Computed values

a-InGaZnO4 (low density, 5.53 g/cc), O atom (bonded to 3 Ga; 2.75 Å from the defect) at an O vacancy (charge +2; the missing O was bonded to 2 Ga and 2 Zn; nearest metals Zn at 2.1 Å, Ga at 2.3 Å, Ga at 2.4 Å, Zn at 2.4 Å and Ga at 2.9 Å) | HSE06 on r2SCAN geometries (remark: such values missed their lab check; a learned potential made the glass) | ¹⁷O quadrupole coupling C_Q (eQV_zz/h): 5.97 MHz